DFT results

Mo4S7Se [Cm], -1.6% biaxial strain in the (100) plane by GFN1-xTB (tight binding) (remark: doubtful: it relaxed to a cell whose proportions differ from the given one's by over 8%) => strain-induced change in total energy 5.480 meV per atom, average in-plane normal stress (+ tensile, − compressive) -3.093 GPa
ScTlS2 [P63/mmc, No. 194], +1.8% shear strain between [0001] and [1-100] by SevenNet-0 (machine-learned potential) => strain-induced change in total energy 0.276 meV per atom, shear stress σ_s 0.212 GPa
ZnBi2O6 [Pmn21, No. 31], +2.4% uniaxial strain along [010], other dimensions held by MACE-MPA-0 (machine-learned potential) (remark: doubtful) => strain-induced change in total energy 0.508 meV per atom, σ_uniaxial (tensile > 0) -0.469 GPa
ZrTiVN3 [P3m1, No. 156], -0.8% uniaxial strain along [1-100] by PET-OMAD-S (machine-learned potential) => strain-induced change in total energy 0.538 meV per atom, σ_uniaxial (tensile > 0) -2.186 GPa
LiBiS2 [P4/mmm, No. 123], +2.25% biaxial strain in the (001) plane by PBEsol => strain-induced change in total energy 9.960 meV per atom, average in-plane normal stress (+ tensile, − compressive) 3.151 GPa
Ti2Co2GeSi [P-6, No. 174], -1.5% uniaxial strain along [0001] by PET-OMat-S (machine-learned potential) => strain-induced change in total energy 1.406 meV per atom, σ_uniaxial (tensile > 0) -2.143 GPa
CrMnO4 [P21/m], -0.8% uniaxial strain along [001] by MACE-MPA-0 (machine-learned potential) => strain-induced change in total energy 0.311 meV per atom, σ_uniaxial (tensile > 0) -1.168 GPa
GaAl4As5 [R3m, No. 160], +0.5% biaxial strain in the (11-20) plane by PET-OMat-S (machine-learned potential) => strain-induced change in total energy 0.539 meV per atom, average in-plane normal stress (+ tensile, − compressive) 0.712 GPa
TiSiC2 [P3m1, No. 156], -0.8% biaxial strain in the (11-20) plane by PBEsol => strain-induced change in total energy 1.586 meV per atom, average in-plane normal stress (+ tensile, − compressive) -2.338 GPa
K2AuAs [Cmcm, No. 63], -2% biaxial strain in the (001) plane by PET-MAD-S 1.6 (machine-learned potential) => strain-induced change in total energy 3.253 meV per atom, average in-plane normal stress (+ tensile, − compressive) -0.938 GPa
Sn2Ge5Si [P3m1], +3.6% shear strain between [0001] and [11-20] by MACE-MPA-0 (machine-learned potential) => strain-induced change in total energy 2.761 meV per atom, shear stress σ_s 0.950 GPa
Sn2GeTe3 [P-3m1, No. 164], +1.8% shear strain between [1-100] and [11-20] by CHGNet 0.3.0 (machine-learned potential) => strain-induced change in total energy 0.093 meV per atom, shear stress σ_s 0.056 GPa
silver tetrafluoroaurate (AgAuF4) [I4/mcm, No. 140], -1% biaxial strain in the (001) plane by PBEsol => strain-induced change in total energy 0.807 meV per atom, average in-plane normal stress (+ tensile, − compressive) -0.572 GPa
cubic rubidium selenide, +1.6% biaxial strain in the (110) plane by PET-MAD-S 1.6 (machine-learned potential) => strain-induced change in total energy 1.771 meV per atom, average in-plane normal stress (+ tensile, − compressive) 0.396 GPa
CoPt7Ni6 [C2/m, No. 12], +1% uniaxial strain along [001] by EAM (force field) => strain-induced change in total energy 0.546 meV per atom, σ_uniaxial (tensile > 0) 1.381 GPa
Ni2Cu2N [P4/mmm], +1.6% uniaxial strain along [110], other dimensions held by SevenNet-l3i5 (machine-learned potential) => strain-induced change in total energy 1.638 meV per atom, σ_uniaxial (tensile > 0) 2.962 GPa
Ti4CN3 [Pmmm, No. 47], +4.5% biaxial strain in the (001) plane by GFN1-xTB (tight binding) => strain-induced change in total energy 48.41 meV per atom, average in-plane normal stress (+ tensile, − compressive) 16.77 GPa
W4Mo [Fmmm, No. 69], -1.5% biaxial strain in the (100) plane by PET-MAD-S 1.6 (machine-learned potential) => strain-induced change in total energy 9.829 meV per atom, average in-plane normal stress (+ tensile, − compressive) -6.754 GPa
Cd5SSe2Te2 [R3m, No. 160], -4.5% biaxial strain in the (0001) plane by PBE => strain-induced change in total energy 31.91 meV per atom, average in-plane normal stress (+ tensile, − compressive) -3.542 GPa
wurtzite copper(I) chloride, +0.5% biaxial strain in the (0001) plane by PW91 => strain-induced change in total energy 0.177 meV per atom, average in-plane normal stress (+ tensile, − compressive) 0.282 GPa
CoNiGeSi [P21/m, No. 11], +2% biaxial strain in the (010) plane, other dimensions held by MACE-MPA-0 (machine-learned potential) => strain-induced change in total energy 10.76 meV per atom, average in-plane normal stress (+ tensile, − compressive) 6.436 GPa
CaCu5-type LaCo5 [P6/mmm, No. 191], +0.5% uniaxial strain along [1-100] by MACE-MPA-0 (machine-learned potential) => strain-induced change in total energy 0.030 meV per atom, σ_uniaxial (tensile > 0) 0.132 GPa
Ba4GaTaO8 [C2/m, No. 12], +2.4% uniaxial strain along [100] by PBE => strain-induced change in total energy 3.045 meV per atom, σ_uniaxial (tensile > 0) 2.524 GPa
GeSi3O8 [Immm], +1.5% biaxial strain in the (001) plane, other dimensions held by rigid-ion Morse (force field) => strain-induced change in total energy 9.040 meV per atom, average in-plane normal stress (+ tensile, − compressive) 10.80 GPa